| compound | symmetry | case | theory | result |
|---|---|---|---|---|
| Mg2BN2Br | C2/c | P = 4 GPa | DFT (PBEsol) | lowest optical phonon at the zone centre (negative if imaginary) 63.38 cm⁻¹; mean electronic relative permittivity 3.934; long-wavelength refractive index (mean over directions) 1.983 |
| Al5P3As2 | R3m | - | PET-MAD-S 1.6 (machine-learned potential) | lowest optical phonon at the zone centre (negative if imaginary) 57.35 cm⁻¹; mean lattice thermal conductivity at 300 K 55.34 W/(m K); lattice thermal conductivity across the c axis at 300 K 66.12 W/(m K); mean lattice thermal conductivity at 300 K with a single isotope of each element 55.34 W/(m K) |
| bcc SF6 | - | P = 4 GPa | DFT-LDA | lowest optical phonon at the zone centre (negative if imaginary) -87.65 cm⁻¹ |
| hafnium zirconium niobium telluride HfZrNbTe6 | P3m1 | under biaxial strain of +0.8% in the (0001) plane | r2SCAN+rVV10 | lowest optical phonon at the zone centre (negative if imaginary) 19.72 cm⁻¹ |
| Ga7PSb6 | I-4m2 | - | MACE-MPA-0 (machine-learned potential) | lowest optical phonon at the zone centre (negative if imaginary) 37.73 cm⁻¹ |
| Cu3NiAl8 intermetallic | Pm-3m | keeping the NiPt3Al8 lattice | DFT (PBEsol) | lowest optical phonon at the zone centre (negative if imaginary) 146.3 cm⁻¹ |
| W4S5Se3 | P3m1 | at 0.5 GPa | rVV10 | lowest optical phonon at the zone centre (negative if imaginary) 16.64 cm⁻¹ |
| AcCuTeO6 | P312 | +2.4% [11-20]/[0001] shear strain | hybrid DFT (HSE06) | lowest optical phonon at the zone centre (negative if imaginary) 91.82 cm⁻¹ |
| Sr6Ag3AlSn2 intermetallic | C2 | +1% axial strain in the [001] direction | DFT (PBEsol) | lowest optical phonon at the zone centre (negative if imaginary) 26.50 cm⁻¹ |
| Zr2CO | R-3m | - | SevenNet-0 (machine-learned potential) | lowest optical phonon at the zone centre (negative if imaginary) 146.9 cm⁻¹ |
| HgZnSe2 | Pmc21 | on the lattice of HgCdSe2 | DFT (r2SCAN) | lowest optical phonon at the zone centre (negative if imaginary) 24.96 cm⁻¹ |
| silver lead oxide Ag2PbO2 | C2/c | under biaxial strain of +2.4% in the (010) plane | DFT (r2SCAN) | lowest optical phonon at the zone centre (negative if imaginary) 41.66 cm⁻¹; mean electronic relative permittivity 6.851; long-wavelength refractive index (mean over directions) 2.618 |
| Sr2Sc2Si2O | I4/mmm | - | DFT (r2SCAN) | lowest optical phonon at the zone centre (negative if imaginary) 105.8 cm⁻¹ |
| Hf4FeNi intermetallic | P4/mmm | keeping the Ti4FeNi lattice | DFT (PBEsol) | lowest optical phonon at the zone centre (negative if imaginary) 69.94 cm⁻¹ |
| Zr2MoAu intermetallic | Fm-3m | - | DFT-LDA | lowest optical phonon at the zone centre (negative if imaginary) 135.7 cm⁻¹ |
| YGeS | P4/nmm | - | hybrid DFT (HSE06) | lowest optical phonon at the zone centre (negative if imaginary) -56.90 cm⁻¹ |
| PtNiCoAl3 intermetallic | P4mm | - | MACE-MPA-0 (machine-learned potential) | lowest optical phonon at the zone centre (negative if imaginary) 78.77 cm⁻¹ |
| La2ZnCu3 intermetallic | Pmm2 | - | DFT (PBEsol) | lowest optical phonon at the zone centre (negative if imaginary) 67.92 cm⁻¹ |
| CrCl3 | R-3c | on the lattice of MoCl3 | DFT (r2SCAN) | lowest optical phonon at the zone centre (negative if imaginary) 107.8 cm⁻¹ |
| Pb3SnS2Se2 | Cmmm | P = 6 GPa | DFT-LDA | lowest optical phonon at the zone centre (negative if imaginary) 36.51 cm⁻¹ |
| In3RhGa2 intermetallic | Immm | - | MACE-MPA-0 (machine-learned potential) | lowest optical phonon at the zone centre (negative if imaginary) 28.43 cm⁻¹ |
| chalcopyrite ZnSiN2 | - | - | DFT (PBEsol) | lowest optical phonon at the zone centre (negative if imaginary) 178.8 cm⁻¹ |
| Co5Pt intermetallic | Cmmm | - | DFT (r2SCAN) | lowest optical phonon at the zone centre (negative if imaginary) 132.2 cm⁻¹ |
| B2PAs | P-4m2 | +1.5% [100]/[001] shear strain | DFT (PBEsol) | lowest optical phonon at the zone centre (negative if imaginary) 245.3 cm⁻¹; mean lattice thermal conductivity at 300 K 401.1 W/(m K); lattice thermal conductivity across the c axis at 300 K 432.2 W/(m K); lattice thermal conductivity along the c axis at 300 K 338.9 W/(m K); mean lattice thermal conductivity at 300 K with a single isotope of each element 431.2 W/(m K) |
| CaTiIrIn | F-43m | - | DFT (PBEsol) | lowest optical phonon at the zone centre (negative if imaginary) 129.3 cm⁻¹; birefringence (extraordinary less ordinary index) 0.000 |
| Cd2ZnSeTe2 | I-4m2 | keeping the Hg2ZnSeTe2 lattice | DFT (r2SCAN) | lowest optical phonon at the zone centre (negative if imaginary) 41.35 cm⁻¹ |
| Ge2ZrTiO8 | Cmm2 | - | DFT (PBEsol) | lowest optical phonon at the zone centre (negative if imaginary) 40.75 cm⁻¹ |
| cesium lithium gallium chloride Cs2LiGaCl6 | P-3m1 | - | PET-OMat-S (machine-learned potential) | lowest optical phonon at the zone centre (negative if imaginary) 34.13 cm⁻¹ |
| La2O2Te | I4/mmm | +1.5% axial strain in the [110] direction | DFT (PBEsol) | lowest optical phonon at the zone centre (negative if imaginary) 69.77 cm⁻¹; mean lattice thermal conductivity at 300 K 7.625 W/(m K); lattice thermal conductivity across the c axis at 300 K 9.465 W/(m K); lattice thermal conductivity along the c axis at 300 K 3.946 W/(m K); mean lattice thermal conductivity at 300 K with a single isotope of each element 7.824 W/(m K) |
| GeS2 | I-42d | under biaxial strain of +1.5% in the (001) plane | PET-OMat-S (machine-learned potential) | lowest optical phonon at the zone centre (negative if imaginary) 84.49 cm⁻¹ |
| Ba2SeH2 | I4/mmm | - | HISS | lowest optical phonon at the zone centre (negative if imaginary) 73.41 cm⁻¹ |
| YAgSSe | P21 | - | DFT (PBEsol) | lowest optical phonon at the zone centre (negative if imaginary) 44.31 cm⁻¹ |